First-principles data

Q: What does HSE06+D3(BJ) give for an isolated sheet of BaV2F12 (P1) (2L)?
A: The computed smallest direct gap is 4.977 eV.